Computed values

## (11-23) BiCr3(BO3)4 surface (R32), terminated by a half layer of O, with a half layer of Cr, B, 2 O (out of 3 O), a half layer of O, O, a half layer of B, Cr, 2 O, 2 O, B (out of BO) and 2 Cr beneath, from the bulk band edges
DFT-HSE06 results
ionization energy: 6.93 eV